formula & symmetry & case & functional & result \\
\hline
GeSiO$_{4}$ & P$\bar{4}$2$_{1}$m & uniaxial strain ∥ [001]: +1.5% & HSE06@PBE & calculated E$_{g}$^dir 4.778 eV \\
In2GaAlN4 & P3m1 & +1.2% uniaxial strain along [0001] & GFN1-xTB (tight binding) & strain energy per atom 0.890 meV per atom; uniaxial stress (tension positive) 1.605 GPa \\